Simulation summary

| formula | space group | case | method | remark | result |
|---|---|---|---|---|---|
| SiO2/Si(001) (model 3) | - | Si atom (bonded to 1 H at 1.69 Å and 4 Si at 2.34 to 2.49 Å; bonded to the added H; 7.8 Å into the Si from the other interface) at interstitial H (charge -1; 8.9 Å into the Si from the interface) in a stack | r²SCAN ΔSCF on HSE06 geometries | atoms' shifts narrowly missed their lab check; one small model of the interface; the frozen core made Si's shifts 12% too large in test molecules | core-level Si 2p binding-energy shift (relative to the mean line inside the Si without the defect) -0.47 eV |
| SiO2/4H-SiC(11-20) | - | Si atom (bonded to 2 O at 1.64 to 1.69 Å, 1 C at 1.86 Å and 1 Si at 2.48 Å; 1.5 Å from the defect's centre; 0.6 Å into the amorphous SiO2 from the interface) at an O vacancy (charge 0; 1.7 Å into the amorphous SiO2 from the interface) in a stack | r²SCAN ΔSCF on HSE06 geometries | atoms' shifts narrowly missed their lab check; one small model of the interface; the frozen core made Si's shifts 12% too large in test molecules | core-level Si 2p binding-energy shift (relative to the same atom without the defect) -0.84 eV |
| Si0.5Ge0.5 biaxially strained to match the underlying Si(001) substrate | - | Si atom (bonded to 2 Si at 2.35 to 2.61 Å and 2 Ge at 2.40 to 2.48 Å; 2.0 Å from the defect's centre; 4.6 Å into the Si0.5Ge0.5 from the interface) at a Si vacancy (charge -2; 3.5 Å into the Si0.5Ge0.5 from the interface) in a stack | PBEsol ΔSCF on HSE06 geometries | atoms' shifts narrowly missed their lab check; one small model of the interface; the frozen core made Si's shifts 12% too large in test molecules | core-level Si 2p binding-energy shift (relative to the mean line inside the Si0.5Ge0.5 without the defect) -0.58 eV; initial-state part of the Si 2p shift (relative to the mean line inside the Si0.5Ge0.5 without the defect) -0.38 eV; final-state (screening) part of the Si 2p shift (relative to the mean line inside the Si0.5Ge0.5 without the defect) -0.20 eV |
| SiO2/Si3N4 | - | Si atom (bonded to 3 N at 1.60 to 1.68 Å; 2.1 Å from the defect's centre; 6.6 Å into the amorphous Si3N4 from the interface) at an N vacancy (charge 0; spin moment 1 μB; 6.2 Å into the amorphous Si3N4 from the interface) in a stack | HSE06 ΔSCF | atoms' shifts narrowly missed their lab check; one small model of the interface; the mean of any spin-split line; the frozen core made Si's shifts 12% too large in test molecules | core-level Si 2p binding-energy shift (relative to the mean line inside the amorphous Si3N4 without the defect) -0.11 eV |
| SiO2/strained-Si0.75Ge0.25(001) (in-plane lattice constant of Si) | - | Si atom (bonded to 3 Si at 2.34 to 2.36 Å and 1 Ge at 2.37 Å; 4.9 Å from the defect's centre; 7.6 Å into the Si0.75Ge0.25 from the interface) at interstitial H (charge +1; 6.8 Å into the Si0.75Ge0.25 from the interface) in a stack | HSE06 ΔSCF | atoms' shifts narrowly missed their lab check; one small model of the interface; the alloy is an ordered stand-in; the frozen core made Si's shifts 12% too large in test molecules | core-level Si 2p binding-energy shift (relative to the same atom without the defect) 0.26 eV |
| h-BN | P63/mmc | Si_B–Si_B center, at the measured lattice, charge 0, atom: Si with 3 N at 1.74 to 1.75 Å and 1 B at 2.13 Å, part of the defect | r²SCAN ΔSCF | such values missed their lab check; the frozen core may make Si's shifts 10 to 20% too large | core-level Si 2p binding-energy shift (relative to Si on B's site at charge +1) -2.62 eV; initial-state part of the Si 2p shift (relative to Si on B's site at charge +1) -2.39 eV; final-state (screening) part of the Si 2p shift (relative to Si on B's site at charge +1) -0.23 eV |
| 4H-SiC | P63mc | Pt on Si's site, 4H polytype, charge +2, on the Si site with 4 C at 1.89 to 1.90 Å, atom: Si with 4 C at 1.87 to 1.91 Å, 3.1 Å from the defect | PBEsol ΔSCF on r²SCAN geometries | such values missed their lab check; the frozen core may make Si's shifts 10 to 20% too large | core-level Si 2p binding-energy shift (relative to the same site in the perfect crystal) 0.73 eV; core-level Si 2p binding-energy shift (relative to the mean over Si's sites in the perfect crystal) 0.75 eV |